First-principles data

amorphous In-Ga-Zn oxide (In:Ga:Zn = 3:2:1), Ga atom (bonded to 4 O; to 5 O without the defect; 2.32 Å from the defect) at an O vacancy with one H 2.4 Å away (charge -1; as H on metal; the missing O was bonded to 1 In, 1 Ga and 2 Zn; the metals nearest to the vacant site are In at 1.7 Å, In at 1.9 Å, Ga at 2.5 Å, In at 2.5 Å and In at 3.4 Å) | DFT-r2SCAN (remark: such values missed their lab check; a learned potential made the glass; it may ionize in a larger cell; metals trap two of the electrons, and in HSE06 such forms are almost never as stable as charge +1) | C_Q (e²qQ/h) of ⁷¹Ga: -21.9 MHz | quadrupolar asymmetry parameter ηQ: 0.32
AlSb:Si (F-43m, [Si] = 1.1×10²¹ cm⁻³, 6.25% of the Al sublattice), periodic impurity array (q = 0), undoped r2SCAN+rVV10 latt. params., w/o SOC | TASK on r2SCAN geometries (remark: not checked against measurements; the conduction band edge is ill-defined) | doping-induced shift ΔE of the lowest sublevel of the split CB edge for minority-spin electrons: -0.181 eV | spectral weight (SW) of the lowest-energy minority-spin level arising from CBM splitting: 56 % | change in energy with doping of the next-to-lowest level split from the bottom of the conduction band, for minority spin: 0.083 eV | share of the conduction-band-edge spectral weight in its second-lowest split component (minority spin): 40 %
O dangling bond (backed by one Al) with added H near the interface of amorphous Al2O3 on monolayer WSe2, depth in a-Al₂O₃ = 1.0 Å, relative to interface 2 | HISS (remark: one site in one model; a nearby site is lower; a lower state of another sort isn't counted; includes a wider rearrangement of the stack; the defect moves or rebonds away from this site; a lower structure may be missing; not checked against measurements) | passivation energy relative to a free H atom (positive for binding), EF at the valence-band edge of monolayer WSe₂: 4.94 eV | binding energy (positive if bound) relative to a free H atom, Fermi level at mid-gap of monolayer WSe₂: 4.04 eV | Eb relative to an isolated H atom (positive if bound), EF at the conduction-band minimum of monolayer WSe₂: 3.13 eV
c-In₂O₃, defect pair of a Hf-on-In substitution and a N-on-O substitution, most stable geometry for each charge state | DD-r2SCAN (remark: the pair may not be bound; not checked against measurements) | relaxation volume in charge state +2 with the Fermi level at the valence band maximum: 3.7 Å^3 | relaxation volume in charge state +2 with the Fermi level at the conduction band minimum: 15.1 Å^3 | minimum dE_f/dε over defect orientations for biaxial tensile strain in the (001) plane, q = +2, EF at the VBM: -107 meV/% | largest (most positive) strain derivative of the formation energy among defect orientations, (001) biaxial tension, charge state +2, Fermi level at the valence band maximum: 44 meV/% | strain derivative of the defect formation energy for uniaxial stress along [110] (tensile strain positive), charge state +2, EF at the VBM, minimum over defect orientations: -47 meV/% | max ∂E_form/∂ε for [110] uniaxial stress, tension positive, maximum taken over orientations, charge state q = +2, εF = VBM: 42 meV/%
diamond cubic Si [Fd-3m], Au on Si's site next to N on Si's site, net spin 1 μB at charge +1 and 2 μB at charge 0 | DD-r2SCAN (remark: the spin is unsure; such values missed their lab check) | photoluminescence linewidth at 0 K for recombination of a conduction-band electron with the defect in charge state +1: 0.11 eV
IrAl [Pm-3m], Ge migration by the vacancy mechanism, on Al's site, paired with a vacancy of Al | RPBE on r2SCAN geometries (remark: the same calculation in r2SCAN missed its lab check; an upper bound) | Q at fixed vacancy concentration: 1.86 eV
CHCF₂* dissociation to CCF₂* + H* at the (100) surface of iridium | RPBE//rev-vdW-DF2 (remark: the saddle has no imaginary mode on a rigid slab) | Ea from the adsorbed reactant: 0.69 eV
interstitial Bi in amorphous Ti₃₈B₂₅N₃₇, optimized from starting points in the largest free-volume pockets, avg. over sites | DFT-r2SCAN (remark: this method missed its lab check; a learned potential made the glass; other atoms move most in some hops; single hops understate the barrier to diffusion) | minimum single-hop barrier: 3.06 eV | dissolution energy at the saddle point of the lowest-barrier hop, relative to bulk Bi: 6.54 eV